DFT results

Co2Pt2SiGe (space group P4mm), nickel dopant on a cobalt site (NiCo), 25% Ni by PBEsol (remark: doubtful) => M_tot per cell 0.000 Bohr magnetons, largest on-site spin moment 0.000 Bohr magnetons
GeS2 (space group I-42d), antimony dopant on a germanium site (SbGe), 1 in 16 by PBEsol => M_tot per cell 1 Bohr magnetons, largest on-site spin moment 0.114 Bohr magnetons
Mg2Cd3ZnSe6 (space group Cm), neutral Mg vacancy (site 1 of 2), 36-atom cell by r2SCAN+D4 (remark: doubtful: the moment doesn't fit the electron count, so bands are partly filled on this k-mesh) => M_tot per cell 1.251 Bohr magnetons, largest on-site spin moment 0.208 Bohr magnetons
Zn2Cr3GaSe8 (space group R-3m), neutral Cr vacancy, 28-atom cell by r2SCAN (remark: not the ground state; doubtful: the moment doesn't fit the electron count, so bands are partly filled on this k-mesh) => M_tot per cell 12.3 Bohr magnetons, largest on-site spin moment 3.033 Bohr magnetons
Co2Ta (space group Fd-3m) by r2SCAN (remark: doubtful) => M_tot per cell 24.25 Bohr magnetons
Sn2TlBr5 (space group Fmmm), indium dopant on a tin site (InSn), 1 in 8 by r2SCAN => M_tot per cell 1 Bohr magnetons, largest on-site spin moment 0.352 Bohr magnetons
4H-ZnS (space group P63mc), cobalt dopant on a zinc site (CoZn) (site 2 of 2), 1 in 16 by r2SCAN => M_tot per cell 3 Bohr magnetons, largest on-site spin moment 2.429 Bohr magnetons
GaTlF6 (space group R-3), zinc dopant on a gallium site (ZnGa), 1 in 4 by PBEsol => M_tot per cell 1 Bohr magnetons, largest on-site spin moment 0.220 Bohr magnetons
NbKO3 (space group Pm), iridium dopant on a niobium site (IrNb), 1 in 6 by GAM => M_tot per cell 1.999 Bohr magnetons, largest on-site spin moment 1.001 Bohr magnetons
Sb2STe2 (space group Cm), Br substituting for S (3-fold site), 1 in 6 by HSE06+D3(BJ) (remark: doubtful) => M_tot per cell 0.000 Bohr magnetons, largest on-site spin moment 0.000 Bohr magnetons
Y3SbO7 (space group Cmcm), hafnium dopant on an yttrium site (HfY) (8-fold site), 1 in 12 by r2SCAN+rVV10 => M_tot per cell 1 Bohr magnetons, largest on-site spin moment 0.192 Bohr magnetons
BiMg7Te8 (space group P-4m2), far pair by r2SCAN+D3(BJ)-ATM => M_tot per cell 2 Bohr magnetons, largest on-site spin moment 0.403 Bohr magnetons
BiAs2S4 (space group P1), Te substituting for As (site 4 of 4), 1 in 8 by MS-PBEl => M_tot per cell 0.999 Bohr magnetons, largest on-site spin moment 0.285 Bohr magnetons
ScSb3Se6 (space group Cm), neutral antimony vacancy defect (VSb) (site 1 of 3), 30-atom cell by HSE06+D3(BJ) (remark: doubtful) => M_tot per cell 1 Bohr magnetons, largest on-site spin moment 0.148 Bohr magnetons
Al2In2NP3 (space group Pmm2), neutral aluminum vacancy defect (VAl), 32-atom cell by r2SCAN+rVV10 (remark: doubtful: the moment doesn't fit the electron count, so bands are partly filled on this k-mesh) => M_tot per cell 2.554 Bohr magnetons, largest on-site spin moment 0.382 Bohr magnetons
Al7P2AsSb4 (space group R3m), germanium dopant on an antimony site (GeSb) (site 1 of 4), 1 in 16 by N12 (remark: doubtful: the moment doesn't fit the electron count, so bands are partly filled on this k-mesh) => M_tot per cell 0.547 Bohr magnetons, largest on-site spin moment 0.054 Bohr magnetons